Computed values

compound & symmetry & method & remark & magnetic moment per atom [μB per atom] & experimental value \\
\hline
fcc iron & Fm$\bar{3}$m & r²SCAN & - & 2.82 & Fe (fcc, Fm-3m): saturation moment per atom = 2.5 μB (film, metastable fcc, epitaxial, high-spin, lattice constant 3.65 A) \\
Ni2TiSi2O8 & P-1 & r2SCAN+U & - & 0.00 & - \\
Ga$_2$Si$_3$O$_9$ & P$\bar{1}$ & r²SCAN & - & 0.00 & - \\
Ca$_{15}$Rh(O$_2$)$_{16}$ & I4/mmm & PBE0 & the magnetic order is undecided & 0.06 & - \\
KBaScSiO$_5$ & P6$_3$/mmc & r²SCAN & - & 0.00 & - \\
Mg$_{11}$Cd$_6$Zn$_{12}$SnSe$_{30}$ & P1 & HSEsol & - & 0.00 & - \\
Mg2Ti3Pt21Cu2 & R-3m & r²SCAN & - & 0.00 & - \\
La$_4$Ni$_3$Os & Pmm2 & r²SCAN & - & 0.00 & - \\
SnTa$_2$F$_{12}$ & P2$_1$3 & r²SCAN & - & 0.00 & - \\
Y$_2$Co$_7$ & R$\bar{3}$m & r²SCAN & - & 1.14 & Y2Co7 (phase not stated): saturation moment per atom = 0.822 μB \\
PbSn3O8 & P-3m1 & r2SCAN+rVV10 & - & 0.00 & - \\
Nb$_4$S$_9$ & R3m & r2SCAN+D4 & - & 0.00 & - \\
Tm$_2$V$_2$O$_7$ & P$\bar{1}$ & r2SCAN+U & 4f moments left out; the magnetic order is undecided & 0.18 & - \\
La$_{31}$InO$_{32}$Se$_8$S$_{16}$ & Cmm2 & r²SCAN & - & 0.00 & - \\
Mg$_3$Be$_{12}$Sc$_2$N$_{12}$ & P$\bar{3}$1m & r²SCAN & - & 0.00 & - \\
Cs$_3$Ti$_8$O$_8$N$_4$ & P$\bar{3}$m1 & r²SCAN & - & 0.00 & - \\
CdAl$_2$P$_4$H$_4$ & I$\bar{4}$ & HSEsol & - & 0.00 & - \\
Ag$_7$MnO$_{12}$ & F$\bar{4}$3m & r²SCAN & - & 0.00 & - \\
CuZn$_7$Ta$_{16}$O$_{48}$ & C2/m & r2SCANh & the magnetic order is undecided & 0.01 & - \\
Sr$_3$NiCu$_3$ & C2/m & r²SCAN & - & 0.00 & - \\
Mg$_3$MnO$_4$ & Pm$\bar{3}$m & r2SCAN+U & - & 0.00 & - \\
Cs$_2$Be$_{17}$NiHf$_{18}$Te$_{18}$ & C2 & r2SCAN+rVV10 & - & 0.00 & - \\
ordered MgTe$_{0.25}$S$_{0.75}$ & Pmn2$_1$ & r²SCAN & - & 0.00 & - \\
KSr4Ag2Si2Cl2F & R-3m & r2SCAN+rVV10 & - & 0.00 & - \\
Ag3PbZn4In(AsO4)6 & C2 & r²SCAN & - & 0.00 & - \\
FeHfTe & F$\bar{4}$3m & r²SCAN & - & 0.00 & - \\
Eu2Hf7N11 & C2/m & r²SCAN & the magnetic order is undecided & 0.64 & - \\
Na$_2$Zr$_2$In$_2$N & P$\bar{3}$m1 & r2SCAN+rVV10 & - & 0.00 & - \\
AgBS2 & I-42d & r²SCAN & - & 0.00 & - \\
MnCo$_2$ & I4/mmm & r²SCAN & - & 2.37 & - \\
RbKCaSnO4 & I-4 & HSE06 & - & 0.00 & - \\
molybdenum diboride (MoB$_2$) & P6$_3$/mmc & r²SCAN & - & 0.00 & - \\